Ga-doped tetragonal (P42/nmc) Hf₀.₅Zr₀.₅O₂ with Ga on 6.25% of cation sites and compensating vacancies on 1.56% of O sites, in-plane cell vectors of the polar phase's (001) plane scaled by 0% biaxial strain, own orientation of lowest energy, one special quasi-random Hf₁₅Zr₁₅Ga₂O₆₃ cell
functional: r2SCAN+rVV10
remark: the tetragonal cell is distorted, and is tetragonal only on average
mean Z* of Ga: 3.31 e
mean Z* of Hf: 5.20 e
mean Z* of Zr: 5.33 e
mean Z* of O: -2.61 e